Calculations on Ge on Al's site next to interstitial N in wurtzite AlN in P63mc (charge +1, spin 1/2, about Cs symmetry, nucleus: Al with 5 N at 1.91 to 2.22 Å, 3.22 Å from the atom with the most spin) with PBEsol on HSE06 geometries yield a quadrupole coupling constant C_Q(²⁷Al) of -4.69 MHz and a spin density integrated over the atom's Voronoi cell of -0.003 electrons.